Calculated properties

According to MACE-MPA-0 (machine-learned potential), ordered Hf₀.₂₅Zr₀.₂₅Ti₀.₅O₂ in #25 has an atomic volume of 13 Å³/atom. According to DFT-PBEsol, LaLuScAlO₆ in #146 has an atomic volume of 13 Å³/atom.